According to PET-MAD-S 1.6 (machine-learned potential), Nb3HfC2N2(010) surface [Cm] (7.7 Å thick) has a surface energy of 3.2 J/m².
At the PBEsol level, SnGeSi2O8 [P1] (remark: doubtful) shows a hole mass (harmonic mean over directions) of 4.177 m_e.
At the mTASK level, Ni2MoSi3(11-20) surface [R3m] (7.5 Å thick) shows a density of states within about 0.2 eV of the Fermi level of 0.539 states/eV per atom.
At the PBEsol level, ordered Zr0.5Ti0.5O2(010) surface [P2/c] (5.1 Å thick) shows an ionization potential of 8.1 eV.
According to r²SCAN, carbon on the boron site (C_{B}) in RhIr4Y2B4 [Fmmm] (8.33% C-doped) has a lattice constant a of 5.474 Å, a lattice constant b of 9.721 Å, a lattice constant c of 11.30 Å, a mean distance from the doped site to its 5 nearest neighbours of 2.124 Å and a change in volume per atom of -0.289 %.
According to r²SCAN, magnesium on the silicon site (Mg_{Si}) in SiO2 [I-42d] (sublattice concentration 1/16) has a lattice constant a of 4.972 Å, a lattice constant c of 7.503 Å, a mean distance from the doped site to its 4 nearest neighbours of 1.888 Å and a change in volume per atom of 3.579 %.
According to PBEsol, the neutral magnesium vacancy (V_{Mg}) in Cu9ScMg2 [C2/m] (relative to the pure elements, supercell of 36 atoms) has a formation energy of 1.9 eV.
At the r²SCAN level, neutral interstitial hydrogen (H_{i}) in TiSnF6 [C2/c] (periodic cell with 48 atoms) shows a largest shift of a host atom of 0.354 Å.
According to HISS, VW2Ta2C5(110) surface [I4/mmm] (8.7 Å thick) has a density of states within about 0.2 eV of the Fermi level of 0.335 states/eV per atom.
According to PBEsol, a neutral O vacancy (site 3 of 3) in V2AgO6 [P-1] (36-atom cell, from the pure elements) has a formation energy of 1.8 eV.
At the PBEsol level, a (11-20) thin film of TbB2 (approximately 8 Å thick, with Lu on the outermost Tb sites) shows a theoretical band gap of 0.0 eV.
According to PBEsol, iridium on the platinum site (Ir_{Pt}) in PdPtFe5Mn [Amm2] (sublattice concentration 1/4) has a density of states within about 0.4 eV of the Fermi level of 0.966 states/eV per atom, a spin polarisation near the Fermi level of -22.40 %, a net spin moment of the cell of 69.94 μB and a largest spin moment on one atom of 3.240 μB.
According to HSE06, Cu4Ni3CoMo2Nb6 [Fmm2] (remark: doubtful: it includes the strain energy of another functional's geometry) has an energy of mixing from Nb3MoCo2Cu2 and Nb3MoNi2Cu2 in the P4mm structure of -58.58 meV/atom.
At the r²SCAN level, La2Mg(001) surface [Cmcm] (8.6 Å thick) (remark: doubtful: the cells may differ in a second way, such as a distortion that only some of them made, so their differences needn't come from the stated change) shows a surface energy of 0.8 J/m².
At the r2SCAN+D3(BJ) level, AgPt5Mg6(001) surface [P2/m] (13.7 Å thick) shows a work function of 4.2 eV.
At the PBEsol level, a neutral native strontium interstitial (Sr_{i}) in NaCl-type SrS (S-rich case, periodic cell with 32 atoms) shows a formation energy of 8.4 eV.
According to r²SCAN, a neutral Mg vacancy (next to 6 Mg and 4 Rh) in CaMg8Rh4 [C2/m] (26-atom cell) has a density of states within about 0.4 eV of the Fermi level of 0.537 states/eV per atom.
According to PBEsol, RbCsAs3 [Fmmm] (remark: doubtful) has a mean electron effective mass of 0.55 electron masses.
At the MACE-MPA-0 (machine-learned potential) level, the (110) surface of Ca4AuSnN2 [Amm2] (5.7 Å film) shows a surface energy of 0.8 J/m².
At the GAM level, Sb6S2Te7 [C2/m] shows a hole mass (harmonic mean over directions) of 0.686 m_e.
At the PBEsol level, MoW4Nb(11-20) surface [P3m1] (4.5 Å thick) shows a surface energy of 3.3 J/m².
According to optPBE-vdW, the (11-20) surface of ScAgGe [P-6m2] (10.8 Å film) has a work function of 4.4 eV.
According to PBEsol+D3(BJ), BaSiTe3(100) surface [P-1] (22.6 Å thick) has an electron affinity of 3.5 eV.
According to PBEsol, the neutral oxygen vacancy (V_{O}) (site 3 of 3) in ordered Ba0.5Sr0.5Al2O4 [Imm2] (relative to the pure elements, supercell of 28 atoms) has a formation energy of 6.1 eV.